{"formula": "Ag1 Au1 Cu4", "sg": "No. 216", "xc": "r2SCAN+SOC", "formation energy per atom [eV atom⁻¹]": 0.03}
{"formula": "Au2HgSnS3Te", "sg": "Cm", "xc": "DFT-PBEsol", "formation energy per atom [eV atom⁻¹]": -0.10}